formula, symmetry, theory, centre of gravity of the occupied I 5p states with respect to the top of the valence band [eV]
CdGa2I6, No. 146, r2SCAN+rVV10, -1.95